Computed values

At the r²SCAN+rVV10 with HSE06 band edges level, tetragonal AgAlS2 (101) on brownmillerite Ba2In2O5 (100) shows a VBO (AgAlS2 − Ba2In2O5) of -0.0739 eV and a CBO (AgAlS2 − Ba2In2O5) of 0.938 eV.

At the r²SCAN+rVV10 with HSE06 band edges level, Fm-3m K2PtCl6(111) on P63mc BeO(10-10) shows a VBO (K2PtCl6 − BeO) of 0.701 eV and a CBO (K2PtCl6 − BeO) of -5.97 eV.

According to r²SCAN+rVV10 with HSE06 band edges, Pnma BaBr2(100) on P21 HfZrO4(001) [ferroelectric hafnia (100)] has a VBO (BaBr2 − HfZrO4) of 0.744 eV and a CBO (BaBr2 − HfZrO4) of 0.216 eV.

According to r²SCAN+rVV10 with HSE06 band edges, tetragonal AgAlSe2 (101) on cubic InP (110) has a VBO (AgAlSe2 − InP) of -0.658 eV and a CBO (AgAlSe2 − InP) of 0.273 eV.

According to r²SCAN+rVV10 with HSE06 band edges, cubic SrTiO3 (100) on orthorhombic CuSbS2 (001) has a VBO (SrTiO3 − CuSbS2) of -0.138 eV and a CBO (SrTiO3 − CuSbS2) of 1.56 eV.

According to r²SCAN+rVV10 with HSE06 band edges, F-43m GaP(110) on R-3m RbYS2(10-11) has a VBO (GaP − RbYS2) of -0.0268 eV and a CBO (GaP − RbYS2) of -1.04 eV.

At the r²SCAN+rVV10 with HSE06 band edges level, trigonal Ag2BaS2 (0001) on HfO2 (010) [Pbca] shows a VBO (Ag2BaS2 − HfO2) of 2.75 eV and a CBO (Ag2BaS2 − HfO2) of -1.28 eV.

According to r²SCAN+rVV10 with HSE06 band edges, tetragonal WO3 (001) on monoclinic AlGa3N4 (010) [wurtzite (11-20)] has a VBO (WO3 − AlGa3N4) of -1.66 eV and a CBO (WO3 − AlGa3N4) of -3.73 eV.